hexagonal CsCdBr3, (10-10) surface, 13.2-Å-thick slab; GGA-PBEsol; ionisation energy 5.74 eV
B3N2P (space group P3m1), (11-20) surface, 6.9-Å-thick slab; GGA-PBEsol; ionisation energy 4.88 eV
HfO2 (hafnium oxide), film with its surfaces parallel to the (001) planes, ≈13-Å-thick layer; GGA-PBE; ionisation energy 5.89 eV
CdHgAsI (space group R3m), (11-20) surface, 8.9-Å-thick slab; DFT-LDA; ionisation energy 5.20 eV
diamond cubic Si (space group Fd-3m), (111) surface, 15.7 Å film, hydrogen-capped; rSCAN; ionisation energy 4.91 eV
ordered Ga0.5Al0.5N (space group P3m1), (11-20) surface, 6.3-Å-thick slab; DFT-LDA; ionisation energy 6.15 eV
Ga2Se3 (space group R-3c), (0001) surface, 8.8 Å film; WC; ionisation energy 5.97 eV
ordered AlTe0.5Se0.5 (space group R3m), two-dimensional (2D) nanosheet, number of layers: 4; r²SCAN+D3(BJ) (remark: doubtful); ionisation energy 5.49 eV
lonsdaleite Ge, (11-20) surface, hydrogen-terminated film, 12.0 Å thick; HSE06 hybrid DFT; ionisation energy 4.73 eV
BeZnSTe (space group Cm), (010) surface, 9.7 Å film; HSE06@PBE; ionisation energy 6.15 eV
gamma-InSe (space group R3m), sheet, 2 layers; r²SCAN+D3(BJ); ionisation energy 5.91 eV
alpha-SnO, two-dimensional (2D) nanosheet, 1-layer; DFT-LDA; ionisation energy 5.49 eV; vs lab value: SnO (P4/nmm): ionisation energy = 4.65 eV (film, p-type, measured in air, photoelectron spectroscopy in air)
orthorhombic tridymite (SiO2) (space group C222_1), (110) surface, 4.4-Å-thick slab; DFT-LDA; ionisation energy 8.67 eV; vs lab value: SiO2 (amorphous): ionisation energy = 9.4 eV
SnGeS4 (space group I41/a), sheet, 3 layers; HSE06@PBE; ionisation energy 6.53 eV
NbMoReS6 (niobium molybdenum rhenium sulfide) (space group Cm), two-dimensional (2D) nanosheet, 1-layer; r²SCAN+D3(BJ)-ATM; ionisation energy 5.82 eV
ordered PtSe1.75Te0.25 (space group Cm), two-dimensional (2D) nanosheet, 1-layer; optB88-vdW (remark: doubtful); ionisation energy 5.04 eV
Bi3SbSe2Te4 (space group Cm), (010) surface, 6.4-Å-thick slab; GGA-PBE; ionisation energy 4.17 eV
CdSiNSb (space group P3m1), (11-20) surface, 9.8-Å-thick slab; r2SCAN meta-GGA; ionisation energy 4.90 eV
In5NP2As2 (space group R3m), (11-20) surface, 4.2-Å-thick slab; RPBE; ionisation energy 5.06 eV
Cd2HgSTe2 (space group Imm2), (010) surface, 6.7 Å film; r2SCAN meta-GGA; ionisation energy 5.40 eV
AlN (aluminum nitride) (space group F-43m), (110) surface, 7.8-Å-thick slab; DFT-LDA; ionisation energy 5.75 eV; vs lab value: AlN (P63mc): ionisation energy = 9.5 eV (air-exposed epitaxial film, unchanged after sputter and anneal, synchrotron ARUPS)
akimotoite (MgSiO3) (space group R-3), (10-11) surface, 3.9-Å-thick slab; PBE+D3(BJ); ionisation energy 5.20 eV
ordered Ge0.4Si0.6 (space group C2/m), (001) surface, hydrogen-terminated film, 16.1 Å thick; GGA-PBE; ionisation energy 4.72 eV
ZrO2 (zirconium oxide) (space group P4_2/nmc), (100) surface, 7.2-Å-thick slab; GGA-PBE; ionisation energy 5.86 eV